Simulation summary

Q: What does an optimally tuned hybrid (PBE-based) give for 2H-silver aluminate?
A: The optimally tuned α$_{SR}$ is 32.5 % and the spatial spread of the Wannier orbital on which the hybrid functional is tuned is 0.94 Å².